Q: What does PBE+D3(BJ) give for ordered AlSe0.5S0.5 (P-6m2, No. 187)?
A: The lowest optical phonon at the zone centre (negative if imaginary) is 25.54 cm⁻¹.

Q: What does PET-OMat-S+D3(BJ) (machine-learned potential) give for Lu2MnS4 (Fd-3m) (+1.5% uniaxial strain along [110], other dimensions held)?
A: The energy relative to the unstrained cell is 1.693 meV/atom and the uniaxial stress, positive in tension is 1.619 GPa.